Calculated properties

With r²SCAN, we obtain for lithium plutonium oxide (Li₈PuO₆) [R3̄, #148] a mean phonon frequency ⟨ω⟩ for Li atoms of 425 cm-1, a mean phonon frequency ⟨ω⟩ for Pu atoms of 131 cm-1 and a mean phonon frequency ⟨ω⟩ for O atoms of 369 cm-1. Calculations on HoCuGe [P63/mmc] with r²SCAN with spin–orbit coupling (remark: The undoped crystal's own electrons and holes change the coefficient by 10 μV/K or more up to 10²¹ per cm³ at 300 K, up to 10²¹ at 600 K and up to 10²¹ at 900 K, and the second set's often at heavier doping and lower temperature too. Those values, of which some even have their sign reversed, hang on the overlap, and on giving electrons and holes the same relaxation time. r2SCAN can close a real gap. In the DFT code and without spin-orbit coupling, HSE06 gives these bands no gap) yield a relaxation-time-normalized electrical conductivity of the undoped crystal parallel to the a axis at room temperature of 210 ×10¹⁸ per Ω m s, a relaxation-time-normalized electrical conductivity of the undoped crystal parallel to the a axis at 600 K of 210 ×10¹⁸ per Ω m s, a relaxation-time-normalized electrical conductivity of the undoped crystal parallel to the a axis at 900 K of 200 ×10¹⁸ per Ω m s, a conductivity-to-relaxation-time ratio (undoped, c direction, 300 K) of 71 ×10¹⁸ per Ω m s, a conductivity-to-relaxation-time ratio (undoped, c direction, 600 K) of 78 ×10¹⁸ per Ω m s and a conductivity-to-relaxation-time ratio (undoped, c direction, 900 K) of 89 ×10¹⁸ per Ω m s. With HSE06 with spin–orbit coupling, we obtain for electrons in Al2Te5 [C2/m] a Seebeck coefficient α for a doping density of 1e+18/cm³ at 900 K of -616 μV/K, a Seebeck coefficient α for a doping density of 1e+19/cm³ at 900 K of -419 μV/K, a Seebeck coefficient α for a doping density of 1e+20/cm³ at 900 K of -235 μV/K and a Seebeck coefficient α for a doping density of 1e+21/cm³ at 900 K of -106 μV/K. With r²SCAN, we obtain for AlSbO₄ (aluminium antimonate) [Cmmm, #65] (T = 300 K) a median free path of the heat carriers of 73 nm, a median vg of heat-carrying phonons of 4.6 km/s and a median heat-carrier lifetime of 15 ps.